Computed values

Within WC, TiMoC2 in No. 123 (at the lattice parameters of TiZrC2) is found to have a D(E) averaged from about 0.2 eV below to about 0.2 eV above EF of 0.491 states/eV per atom and a mean Fermi velocity ⟨vF⟩ of 5.412 10⁵ m/s.
Within r²SCAN, Ti2Ta3N5 in R-3m (at 20 GPa) is found to have a D(E) averaged from about 0.2 eV below to about 0.2 eV above EF of 0.406 states/eV per atom.
TiTaNbC3 in I4mm (-0.5% uniaxial strain along [110]) was studied in r²SCAN+rVV10, where its D(E) averaged from about 0.2 eV below to about 0.2 eV above EF equals 0.317 states/eV per atom.
Ba2BiNbO6 in P4/mmm was studied in PBEsol, where its D(E) averaged from about 0.2 eV below to about 0.2 eV above EF equals 0.108 states/eV per atom.
Within LAK, V4CN3 in No. 65 (at the lattice parameters of Nb4CN3) is found to have a D(E) averaged from about 0.2 eV below to about 0.2 eV above EF of 0.917 states/eV per atom.
CuO in No. 131 (under uniaxial strain of -1% in the [100] direction) was studied in PBEsol, where its D(E) averaged from about 0.2 eV below to about 0.2 eV above EF equals 0.546 states/eV per atom, its mean Fermi velocity ⟨vF⟩ equals 3.016 10⁵ m/s, its energy difference ΔE with respect to the unstrained lattice equals 0.624 meV atom⁻¹ and its uniaxial stress σ (positive in tension) equals -1.825 GPa.
As measured, unstrained NaFeO2 (β, Pna21) has an ordered moment of 4.2 μB (for Fe, 290 K). Within PBEsol, NaFeO2 in R-3m (+1.6% uniaxial strain along [0001]) is found to have a D(E) averaged from about 0.2 eV below to about 0.2 eV above EF of 0.812 states/eV per atom, a mean Fermi velocity ⟨vF⟩ of 0.496 10⁵ m/s, a spin polarisation near the Fermi level of -100 % and a largest single-site spin moment (m_max) of 0.939 μ_B.
MoIr in No. 164 was studied in PW91, where its D(E) averaged from about 0.2 eV below to about 0.2 eV above EF equals 0.948 states/eV per atom.
Within PBEsol, Fe4S2TeSe in No. 187 is found to have a D(E) averaged from about 0.2 eV below to about 0.2 eV above EF of 0.980 states/eV per atom.
AgMgAuSn in No. 216 (at the lattice parameters of LiMgAuSn) was studied in PW91, where its D(E) averaged from about 0.2 eV below to about 0.2 eV above EF equals 0.303 states/eV per atom and its mean Fermi velocity ⟨vF⟩ equals 8.888 10⁵ m/s.
Ti in No. 229 was studied in PBE, where its D(E) averaged from about 0.2 eV below to about 0.2 eV above EF equals 2.315 states/eV per atom, its mean Fermi velocity ⟨vF⟩ equals 2.936 10⁵ m/s and its energy relative to hcp equals 111.4 meV atom⁻¹.
ZrTaC2 in No. 166 (shear strain of +3% between the [1-100] and [0001] directions) was studied in PBEsol, where its D(E) averaged from about 0.2 eV below to about 0.2 eV above EF equals 0.274 states/eV per atom and its mean Fermi velocity ⟨vF⟩ equals 7.405 10⁵ m/s.
In experiments on Fe (Im-3m), the ordered moment is 2.175 μB (α, for Fe, 300 K, spin moment), the shear modulus is 83 GPa (bcc) and the Young's modulus is 200 GPa (α). Within PBE, bcc Fe in No. 229 is found to have a D(E) averaged from about 0.2 eV below to about 0.2 eV above EF of 0.963 states/eV per atom, a mean Fermi velocity ⟨vF⟩ of 3.947 10⁵ m/s, a spin polarisation near the Fermi level of 47.38 %, a largest single-site spin moment (m_max) of 2.232 μ_B, a Voigt–Reuss–Hill shear modulus of 81.28 GPa and an E_Hill of 212.8 GPa.
MnFeNi in Imm2 was studied in vdW-DF-cx (remark: doubtful: the average over energy may be far from the value at the Fermi level itself, and can even change the other way), where its D(E) averaged from about 0.2 eV below to about 0.2 eV above EF equals 1.452 states/eV per atom.
Sr2HfRuO6 in No. 12 was studied in PW91, where its D(E) averaged from about 0.2 eV below to about 0.2 eV above EF equals 0.293 states/eV per atom, its spin polarisation near the Fermi level equals -95.24 % and its largest single-site spin moment (m_max) equals 1.395 μ_B.
1T-PtSe2 in No. 164 was studied in LDA, where its D(E) averaged from about 0.2 eV below to about 0.2 eV above EF equals 0.257 states/eV per atom, its Voigt–Reuss–Hill shear modulus equals 40.41 GPa, its E_Hill equals 103.5 GPa, its C11 equals 190.9 GPa, its C12 equals 72.41 GPa and its C13 equals 53.48 GPa.
InC6 in No. 191 was studied in optB88-vdW, where its D(E) averaged from about 0.2 eV below to about 0.2 eV above EF equals 0.240 states/eV per atom.
TiN ((001) plane strained biaxially by +1.5%, remaining dimensions unchanged) was studied in AM05, where its D(E) averaged from about 0.2 eV below to about 0.2 eV above EF equals 0.419 states/eV per atom, its mean Fermi velocity ⟨vF⟩ equals 7.126 10⁵ m/s, its energy difference ΔE with respect to the unstrained lattice equals 9.676 meV atom⁻¹ and its average in-plane stress (tensile positive) equals 10.69 GPa.
Within PBEsol, ZnSiSb2 in P3m1 is found to have a D(E) averaged from about 0.2 eV below to about 0.2 eV above EF of 0.298 states/eV per atom and a mean Fermi velocity ⟨vF⟩ of 4.282 10⁵ m/s.
Within rSCAN, YHg in No. 166 is found to have a D(E) averaged from about 0.2 eV below to about 0.2 eV above EF of 0.745 states/eV per atom and a mean Fermi velocity ⟨vF⟩ of 5.913 10⁵ m/s.
Within PBE, TiMoS3Se in No. 156 (remark: doubtful) is found to have a D(E) averaged from about 0.2 eV below to about 0.2 eV above EF of 0.243 states/eV per atom.
In3AlN3Sb in No. 25 was studied in PBEsol, where its D(E) averaged from about 0.2 eV below to about 0.2 eV above EF equals 0.160 states/eV per atom.
Cu2Cd2N in No. 123 was studied in PBE, where its D(E) averaged from about 0.2 eV below to about 0.2 eV above EF equals 0.367 states/eV per atom.
Within PBEsol, NbTaC2 in No. 166 (at the lattice parameters of HfTaC2) is found to have a D(E) averaged from about 0.2 eV below to about 0.2 eV above EF of 0.379 states/eV per atom.